Computed values

| Compound | System | Functional | Remark | Result |
|---|---|---|---|---|
| BF2* dissociation to BF* + F* at the (100) surface of iridium | - | rev-vdW-DF2 | this method missed its lab check | activation barrier from the adsorbed reactant 0.79 eV |
| the reaction CH3CH2I* → CH2CH2I* + H* on Ru(0001) precovered with 11.8 F per nm² | 1.02 nm² cell | r2SCAN+rVV10//rev-vdW-DF2 | the same calculation in rev-vdW-DF2 missed its lab check on clean surfaces' barriers; the barrier may be far too high, as the path may not begin at the reactant's lowest pose; the top lies below the separated reactants or products | activation barrier from the adsorbed reactant 1.61 eV; reverse activation barrier from the separately adsorbed products -0.06 eV; energy of the transition state relative to the gas-phase reactant 0.18 eV |
| HCOOH* → HCOO* + H* on Mo(110) already carrying 10.7 × 10¹⁴ CO/cm² | periodic surface cell of 1.12 square nanometres | RPBE//rev-vdW-DF2 | the reactant is unbound in this method, so this means little | activation barrier from the adsorbed reactant 0.99 eV |
| NH2NH* dissociation to NH2N* + H* at the (100) surface of rhodium | - | optB88-vdW//rev-vdW-DF2 | the same calculation in rev-vdW-DF2 missed its lab check | activation barrier from the adsorbed reactant 1.09 eV |